With hybrid DFT (HSE06), we obtain for TiSi2C3 (space group P63mc) a calculated direct band gap of 2.325 eV.

With DFT (r2SCAN), we obtain for ST12 germanium a static relative permittivity of 26.7. As measured, Ge (diamond, Fd-3m) has a static permittivity of 16.2.